[hybrid DFT (HSE06)] Al2CaSrSi2N6 [P1]: calculated minimum direct band gap = 4.63 eV, calculated energy gap including spin-orbit interaction = 4.63 eV
[DFT (r2SCAN)] ZrCuSiAs [P4/nmm], (111) surface: work function φ = 4.33 eV
[DFT (r2SCAN)] alpha-Sn2Co3: formation enthalpy = 0.10 eV/atom [experiment: Sn2Co3 (NiAs type, P63/mmc): formation enthalpy = -56.4 kJ/mol (298 K)]
[DFT (r2SCAN)] B2 OsTi (211) surface [Pm-3m]: work function φ = 3.81 eV
[r2SCAN+rVV10] Mg2OsH4 (magnesium osmium hydride) [Cmcm]: bulk modulus = 77 GPa
[DFT (r2SCAN)] Co2Sn3S3 (cobalt tin sulfide) [R-3]: bulk modulus = 99 GPa
[r2SCAN+DMFT at 600 K, paramagnetic] VCaTeO6 [P-31c]: largest single-axis instantaneous local moment from dynamical mean-field theory = 1.51 Bohr magnetons, largest long-lived local moment along one axis in paramagnetic DMFT = 0.97 Bohr magnetons
[r2SCAN+D4] C15 BiAu2 (311) surface (remark: perhaps lowered by a distortion): surface energy σ = 0.92 J/m2
[DFT (r2SCAN)] NaZnAs [P4/nmm]: volume per atom = 20.2 A^3/atom
[DFT (r2SCAN)] HfFeAl [Cmcm], (011) surface: surface energy σ = 2.31 J/m2
[vdW-DF-cx] rhombohedral Bi2Te3 [R-3m]: volumetric mass density = 7.84 g/cm^3, decomposition energy ΔEd (compound minus competing phases) = -54 meV/atom [experiment: density = 7.74 g/cm³ (tellurobismuthite)]
[DFT (r2SCAN)] Zn2SeS [R3m]: bulk modulus = 71 GPa